Computed values

formula, space group, case, theory, result
Hf3PtS8, "P2/m, No. 10", "ultrathin sheet, 2 ML", r2SCAN meta-GGA, electron effective mass m* 0.57 m_e
NbSe5TeTi2, "Cm, No. 8", -, r2SCAN+rVV10, ρ_calc 5.549 g/cm³; mean nearest-neighbour distance 2.574 Å; lattice parameter along the a axis 16.63 Å; lattice constant b 3.542 Å; unit cell dimension c 7.663 Å; lattice parameter β (conventional cell) 109.4 °